Calculated properties

According to PBEsol on r²SCAN geometries, one impact of a neutral 50 eV Ar atom on Mo(110), with half a layer of O in threefold hollows (2×1) (incident at 75° from the normal, on a line that passes 1.74 Å from O 1.1 Å above the top and 1.92 Å from O 1.1 Å above the top, slab at 0 K, at the moment of the greatest force on the projectile) (remark: not checked against measurements; one trajectory, not a mean) has a potential energy relative to the slab at rest and the projectile at infinity of 6.79 eV.